Calculated properties

1. Cr2GeMn (P21/m, no. 11): DFT-r2SCAN (remark: the magnetic order is undecided) net moment 0.0 μB per atom